Simulation summary

## one Ir ad-atom on Ir(111), θ_C = 1/4
r²SCAN+rVV10 results
remark: the added element's arrangement is assumed
adatom–C bond length (shortest) at the most stable site: 1.90 Å
height above the topmost atom of the clean surface at the most stable adsorption site: 1.02 Å
net atomic charge from Bader analysis at the most stable site: 0.33 e
abs(m_s) of the adatom from Hirshfeld partitioning, lowest-energy adsorption site: 0.00 μ_B

## a single Sn adatom on bare TaC(100)
r²SCAN+rVV10 results
adatom–C bond length (shortest) at the most stable site: 2.21 Å
height above the topmost atom of the clean surface at the most stable adsorption site: 2.09 Å
net atomic charge from Bader analysis at the most stable site: 0.01 e
abs(m_s) of the adatom from Hirshfeld partitioning, lowest-energy adsorption site: 0.00 μ_B